formula  space group  experiment  functional  shear modulus G [GPa]  Young's modulus of elasticity [GPa]  transverse contraction ratio  crystallographic density Dx [g/cm^3]  bulk modulus (K) [GPa]  elastic anisotropy index Aᵁ
HfTiC2  R-3m  -  r2SCAN  189  452  0.20  9.17  250  0.00
beta′-MgAg  -  density = 6.042 g/cm³ (single crystal, 298 K), bulk modulus = 66.2 GPa (beta', single crystal, 250 K, from single-crystal elastic constants)  r2SCAN  32.0  83.4  0.30  6.09  70.8  2.5